Computed values

With r2SCAN+D3(BJ), we obtain for Mg5CdZn4Sn2 (I4/mmm) (+2.4% biaxial strain in the (001) plane, other dimensions held) a near-Fermi-level density of states (DOS, window half-width ≈ 0.4 eV) of 0.330 states/eV per atom, a ΔE vs. the undeformed cell of 7.766 meV per atom and a mean in-plane stress σ∥ (positive = tensile) of 2.765 GPa.
Calculations on CrFe2GaC (P4/mmm) with r²SCAN yield a near-Fermi-level density of states (DOS, window half-width ≈ 0.4 eV) of 0.665 states/eV per atom, a near-EF spin polarization of -30.29 %, a max. Γ phonon freq. (computed cell) of 711.5 cm^-1 and a largest atomic spin magnetic moment of 2.227 Bohr magnetons.
Calculations on Ti6Nb2MoNi3 (Cmmm) with vdW-DF3-opt1 yield a near-Fermi-level density of states (DOS, window half-width ≈ 0.4 eV) of 1.060 states/eV per atom.
Calculations on CrIr3 (R-3m) with BLYP yield a near-Fermi-level density of states (DOS, window half-width ≈ 0.4 eV) of 0.787 states/eV per atom, a near-EF spin polarization of 35.38 % and a largest atomic spin magnetic moment of 1.708 Bohr magnetons.
With r²SCAN, we obtain for CoGe2 (Cmce) ((001)-plane biaxial strain: -1.5%) a near-Fermi-level density of states (DOS, window half-width ≈ 0.4 eV) of 0.378 states/eV per atom, a ΔE vs. the undeformed cell of 6.067 meV per atom and a mean in-plane stress σ∥ (positive = tensile) of -4.661 GPa.
Calculations on Nb2VC3 (P4/mmm) with r²SCAN yield a near-Fermi-level density of states (DOS, window half-width ≈ 0.4 eV) of 0.465 states/eV per atom.
With PBEsol+D3(BJ), we obtain for Al5InAs6 (P-31m) a near-Fermi-level density of states (DOS, window half-width ≈ 0.4 eV) of 0.302 states/eV per atom and an E_mix (ref. AlAs and InAs, both P63/mmc) of 31.46 meV per atom.
With r2SCAN+D3(BJ), we obtain for TiTa2W3N6 (P3m1) a near-Fermi-level density of states (DOS, window half-width ≈ 0.4 eV) of 0.352 states/eV per atom.
With HSE06+D3(BJ), we obtain for Ta2Se (P4/nmm) a near-Fermi-level density of states (DOS, window half-width ≈ 0.4 eV) of 0.397 states/eV per atom.
With r²SCAN, we obtain for ScZrTi2Sb2 (I4mm) a near-Fermi-level density of states (DOS, window half-width ≈ 0.4 eV) of 0.810 states/eV per atom and a max. Γ phonon freq. (computed cell) of 289.2 cm^-1.
With r²SCAN, we obtain for Ti3Nb3C4Si2 (P3m1) a near-Fermi-level density of states (DOS, window half-width ≈ 0.4 eV) of 0.361 states/eV per atom.
With LDA, we obtain for TiTaNbC3 (Imm2) a near-Fermi-level density of states (DOS, window half-width ≈ 0.4 eV) of 0.324 states/eV per atom.
Calculations on Ta3NbPd8 (C2/m) with GGA-PBEsol yield a near-Fermi-level density of states (DOS, window half-width ≈ 0.4 eV) of 0.601 states/eV per atom, a shear modulus (VRH average) of 87.53 GPa, a Hill-averaged Young's modulus of 233.0 GPa, a max. Γ phonon freq. (computed cell) of 216.8 cm^-1, an E_mix (ref. TaPd2 and NbPd2, both Immm) of -0.016 meV per atom and a polycrystalline Poisson's ratio ν (Hill average) of 0.331.
With GGA-PBEsol, we obtain for Pt4AlGe3 (Pm) a near-Fermi-level density of states (DOS, window half-width ≈ 0.4 eV) of 0.238 states/eV per atom, a shear modulus (VRH average) of 67.13 GPa, a Hill-averaged Young's modulus of 178.1 GPa, a max. Γ phonon freq. (computed cell) of 354.1 cm^-1, a polycrystalline Poisson's ratio ν (Hill average) of 0.326 and a polycrystalline longitudinal elastic wave velocity vl of 4.415 km s⁻¹.
With TASK, we obtain for Ti8Fe2ZnCd (I4/mmm) (uniaxial strain ε = +0.75% along [001]) a near-Fermi-level density of states (DOS, window half-width ≈ 0.4 eV) of 0.613 states/eV per atom.
With N12, we obtain for β-Nb2N a near-Fermi-level density of states (DOS, window half-width ≈ 0.4 eV) of 0.440 states/eV per atom.